When carbon substituting for zinc in hexagonal zinc(II) sulfide (1 in every 24 substituted) is calculated with DFT (PBEsol), the substitution energy E_sub is 6.18 eV.
When S substituting for O (site 1 of 2) in Mn2InTaO6 (space group R3) (1 in 24) is calculated with r²SCAN+rVV10 (remark: doubtful: it includes the strain energy of another functional's geometry), the substitution energy E_sub is 3.41 eV.
We ran DFT-LDA on tantalum substituting for zinc in sphalerite zinc telluride (1 in every 16 substituted) (remark: doubtful: it includes the strain energy of another functional's geometry) and found that its substitution energy E_sub is 3.87 eV.
When hafnium substituting for yttrium (5-fold site) in Co2Y5Si (space group #69) (1 in every 20 substituted) is calculated with DFT (r2SCAN) (remark: doubtful: it includes the strain energy of another functional's geometry), the substitution energy E_sub is 0.29 eV.
We ran optPBE-vdW on cadmium substituting for platinum in Pt2Nb (space group #71) (1 in every 18 substituted) (remark: doubtful: it includes the strain energy of another functional's geometry) and found that its substitution energy E_sub is 1.33 eV.
We ran DFT (r2SCAN) on scandium substituting for zirconium in PdIr2Zr (space group #123) (1 in every 8 substituted) and found that its substitution energy E_sub is 0.25 eV.
When bromine substituting for tellurium (6-fold site) in CuYBaTe3 (space group #63) (1 in every 18 substituted) is calculated with r²SCAN+rVV10, the substitution energy E_sub is -0.18 eV.
We ran DFT (r2SCAN) on P substituting for Te in In4BiTe2 (space group I41/amd) (1 in 8) and found that its substitution energy E_sub is 0.72 eV.
We ran DFT (r2SCAN) on hafnium substituting for titanium in MoSi2-type PdTi2 (1 in every 18 substituted) and found that its substitution energy E_sub is 0.10 eV.
When Li substituting for V in VIr3 (space group Pm-3m) (1 in 8) is calculated with PET-OMat-S (machine-learned potential), the substitution energy E_sub is 1.35 eV.
When Au substituting for Ru (site 4 of 4) in Ba2Ru7O18 (space group P-1) (1 in 7) is calculated with DFT (r2SCAN) (remark: doubtful), the substitution energy E_sub is 3.90 eV.
When tungsten substituting for scandium in Sn2Al3RuSc3 (space group #189) (1 in every 9 substituted) is calculated with PET-MAD-S 1.6 (machine-learned potential), the substitution energy E_sub is 3.40 eV.